Computed values

Q: What does GGA-PBEsol give for Sc2CrN2O2 (space group P-6m2)?
A: The formation energy is -1.97 eV/atom.

Q: What does r²SCAN+D3(BJ) give for SnZnCu2O4 (space group P4mm) (at 4 GPa)?
A: The change in volume is -8.853 %.